- rutile phase of TiO₂, monodomain P42/mnm phase under (001) epitaxial strain of -2%, referred to ideal rutile axes a ≤ b, fixed-strain response at 0 K: r2SCAN+rVV10 with PBEsol's Born charges and ε∞ (remark: this method missed its lab check; undoped rutile TiO2 comes out much too soft) effective dielectric constant perpendicular to the film plane over a ±1 MV/cm field range 232, change in out-of-plane polarization from 0 to 1 MV/cm 20.42 μC/cm2, volumetric energy storage density (ESD) at 1 MV/cm applied across the film thickness 9.50 J/cm³